{"formula": "tetragonal Cu2NiGeTe4", "sg": "I-42m, tetragonal", "xc": "r2SCAN+rVV10", "resistivity times mean free path along worst axis [×10⁻¹⁶ Ω m²]": 31.7}
{"formula": "orthorhombic SrAgIn3", "sg": "Cmcm, orthorhombic", "xc": "r2SCAN", "resistivity times mean free path along worst axis [×10⁻¹⁶ Ω m²]": 20.6}
{"formula": "orthorhombic La3Pt2Cu2Ge4", "sg": "Immm, orthorhombic", "xc": "r2SCAN", "resistivity times mean free path along worst axis [×10⁻¹⁶ Ω m²]": 25.7}
{"formula": "RhZn2In", "sg": "I4/mmm", "xc": "r2SCAN", "resistivity times mean free path along worst axis [×10⁻¹⁶ Ω m²]": 23.1}
{"formula": "monoclinic Na2Cr2VTe6", "sg": "C2/m, monoclinic", "xc": "r2SCAN+rVV10", "resistivity times mean free path along worst axis [×10⁻¹⁶ Ω m²]": 642, "spin polarisation of current [%]": 1}
{"formula": "Co2AsTe2", "sg": "P63/mmc", "xc": "r2SCAN+rVV10", "resistivity times mean free path along worst axis [×10⁻¹⁶ Ω m²]": 39.2}
{"formula": "tetragonal Sr2ScIr4Sn3", "sg": "P-4m2, tetragonal", "xc": "r2SCAN", "resistivity times mean free path along worst axis [×10⁻¹⁶ Ω m²]": 38.5}
{"formula": "rhombohedral Ba12IrPd6", "sg": "R-3, rhombohedral", "xc": "r2SCAN", "resistivity times mean free path along worst axis [×10⁻¹⁶ Ω m²]": 47.2}
{"formula": "Sr2NiSbN", "sg": "P4/mmm", "xc": "r2SCAN", "resistivity times mean free path along worst axis [×10⁻¹⁶ Ω m²]": 269}
{"formula": "Rh2ZnGa", "sg": "P4/mmm", "xc": "r2SCAN", "resistivity times mean free path along worst axis [×10⁻¹⁶ Ω m²]": 13.0}
{"formula": "monoclinic Mg5ScS6", "sg": "C2/m, monoclinic", "xc": "r2SCAN", "resistivity times mean free path along worst axis [×10⁻¹⁶ Ω m²]": 361}
{"formula": "orthorhombic Zr3Rh", "sg": "Cmcm, orthorhombic", "xc": "r2SCAN", "resistivity times mean free path along worst axis [×10⁻¹⁶ Ω m²]": 17.9}
{"formula": "tetragonal SrCu4Sn2", "sg": "I4/mcm, tetragonal", "xc": "r2SCAN", "resistivity times mean free path along worst axis [×10⁻¹⁶ Ω m²]": 18.1}
{"formula": "tetragonal LiMgPb2", "sg": "P4/mmm, tetragonal", "xc": "r2SCAN", "resistivity times mean free path along worst axis [×10⁻¹⁶ Ω m²]": 9.83}
{"formula": "monoclinic IrPdSb", "sg": "P21/m, monoclinic", "xc": "r2SCAN", "resistivity times mean free path along worst axis [×10⁻¹⁶ Ω m²]": 33.6}
{"formula": "tetragonal Ba2Mg2SnSi", "sg": "P4mm, tetragonal", "xc": "r2SCAN", "resistivity times mean free path along worst axis [×10⁻¹⁶ Ω m²]": 309}
{"formula": "tetragonal VMo2Cr", "sg": "P4/mmm, tetragonal", "xc": "r2SCAN", "resistivity times mean free path along worst axis [×10⁻¹⁶ Ω m²]": 8.52}
{"formula": "tetragonal ScMg2TiCu4", "sg": "P4/mmm, tetragonal", "xc": "r2SCAN", "resistivity times mean free path along worst axis [×10⁻¹⁶ Ω m²]": 11.6}
{"formula": "rhombohedral Ba10Ag4Au", "sg": "R-3m, rhombohedral", "xc": "r2SCAN", "resistivity times mean free path along worst axis [×10⁻¹⁶ Ω m²]": 22.7}
{"formula": "tetragonal Sr2IrAgC", "sg": "P4/mmm, tetragonal", "xc": "r2SCAN", "resistivity times mean free path along worst axis [×10⁻¹⁶ Ω m²]": 68.8}
{"formula": "monoclinic Pd8AgAs2", "sg": "Cm, monoclinic", "xc": "r2SCAN", "resistivity times mean free path along worst axis [×10⁻¹⁶ Ω m²]": 23.1}
{"formula": "orthorhombic Ta2Nb3Al", "sg": "Cmmm, orthorhombic", "xc": "r2SCAN", "resistivity times mean free path along worst axis [×10⁻¹⁶ Ω m²]": 13.7}
{"formula": "orthorhombic Nb2Au2Al", "sg": "Cmmm, orthorhombic", "xc": "r2SCAN", "resistivity times mean free path along worst axis [×10⁻¹⁶ Ω m²]": 20.5}
{"formula": "orthorhombic RhPd14Zn", "sg": "Amm2, orthorhombic", "xc": "r2SCAN", "resistivity times mean free path along worst axis [×10⁻¹⁶ Ω m²]": 14.8, "spin polarisation of current [%]": 21}